Calculated properties

compound	theory	result
cubic LaSn3(110)/cubic CdTe(110) junction	r2SCAN+rVV10	shortest nearest-neighbour distance across the interface 2.82 Å; interface dipole potential step ΔV -0.880 eV
hexagonal C(0001)/SnSe(010) [Cmcm] junction, lattice match 2	r2SCAN+rVV10	shortest nearest-neighbour distance across the interface 3.55 Å; interface dipole potential step ΔV -0.0254 eV
Fm-3m Al(110) on I-42d CuAlSe2(110)	r2SCAN+rVV10	shortest nearest-neighbour distance across the interface 2.42 Å; interface dipole potential step ΔV -0.969 eV
orthorhombic ZrSi(010)/hexagonal InN(11-20) junction	r2SCAN+rVV10	shortest nearest-neighbour distance across the interface 1.80 Å; interface dipole potential step ΔV 0.0831 eV
hexagonal TiB2(10-12)/wurtz-stannite Cu2MgSiS4(010) junction	r2SCAN+rVV10	shortest nearest-neighbour distance across the interface 2.10 Å; interface dipole potential step ΔV -0.683 eV
hexagonal VP(10-10)/chalcopyrite ZnSnSb2(100) junction	r2SCAN+rVV10	shortest nearest-neighbour distance across the interface 2.38 Å; interface dipole potential step ΔV 0.502 eV
hexagonal Be(10-11)/tetragonal ZnCN2(110) junction	r2SCAN+rVV10	shortest nearest-neighbour distance across the interface 1.68 Å; interface dipole potential step ΔV 0.00544 eV
Pm-3m SrMg(110) on P4mm PbTiO3(100)	r2SCAN+rVV10	shortest nearest-neighbour distance across the interface 2.03 Å; interface dipole potential step ΔV -0.513 eV
Pm-3m TiRu(110) on P-62m SrAs(10-10)	r2SCAN+rVV10	shortest nearest-neighbour distance across the interface 2.61 Å; interface dipole potential step ΔV 2.01 eV
TaN(10-10) [P-6m2]/rhombohedral LaCuO2(01-12) junction, lattice match 2	r2SCAN+rVV10	shortest nearest-neighbour distance across the interface 2.09 Å; interface dipole potential step ΔV 1.47 eV
Im-3m Mo(100) on P4/nmm BaHBr(001)	r2SCAN+rVV10	shortest nearest-neighbour distance across the interface 2.77 Å; interface dipole potential step ΔV 0.633 eV
Pmmn Ag3Sn(100) on Fd-3m ZnGa2O4(111)	r2SCAN+rVV10	shortest nearest-neighbour distance across the interface 2.17 Å; interface dipole potential step ΔV 1.05 eV
tetragonal NbP(101)/cubic K2PtCl6(111) junction	r2SCAN+rVV10	shortest nearest-neighbour distance across the interface 2.36 Å; interface dipole potential step ΔV -0.803 eV
hexagonal Re(0001)/rhombohedral Sb2Te3(0001) junction	r2SCAN+rVV10	shortest nearest-neighbour distance across the interface 2.66 Å; interface dipole potential step ΔV 0.615 eV
P4/nmm HfSiS(001) on Immm LiC(011)	r2SCAN+rVV10	shortest nearest-neighbour distance across the interface 2.51 Å; interface dipole potential step ΔV 0.544 eV
Pm-3m NbO(100) on P-62m TaN(11-20)	r2SCAN+rVV10	shortest nearest-neighbour distance across the interface 2.17 Å